Simulation summary

At the HSE06-D3(BJ)//r2SCAN+rVV10 level, the reaction N-H* + SiH3(NSi2H6) → N-SiH2(NSi2H6)* + H2 (first ligand exchange) on β-Si3N4(0001) bearing 6.0 NH2 groups and 6.0 NH groups per nm² (cell cross-section 1.50 nm² parallel to the surface) (remark: not checked against measurements) shows an adsorption energy of the reactant before it reacts (negative values mean binding) of -0.60 eV, a reaction energy ΔE, separated reactants → separated products of -0.91 eV, a reaction energy at the most stable site found, from separated reactants to separated products of -1.08 eV and an energy of the adsorbed products relative to the separated reactants, before desorption of -0.85 eV.